Computed values

1. W grain boundary diffusion along the Σ9 (221)[1$\bar{1}$0] symmetric tilt boundary in fcc Rh: DFT-r2SCAN (remark: this method missed its lab check) energy penalty for substitutional occupancy by W relative to its most stable state there 0.00 eV, energy of the W–vacancy complex on Rh sites above the most stable W configuration there 1.46 eV, ΔE of the W interstitial or interstitialcy vs. the most stable W configuration there 2.08 eV
2. W diffusion along the Σ11 (332)[1-10] symmetric tilt grain boundary in bcc Mo: DFT-PBEsol (remark: the same calculation in r2SCAN missed its lab check) energy penalty for substitutional occupancy by W relative to its most stable state there 0.00 eV, energy of the W–vacancy complex on Mo sites above the most stable W configuration there 1.86 eV, ΔE of the W interstitial or interstitialcy vs. the most stable W configuration there 2.30 eV